NbNiSi₄ (F222), pressure: 8 GPa
functional: PET-MAD-S 1.6 (machine-learned potential)
cell volume per atom: 12.9 Å³/atom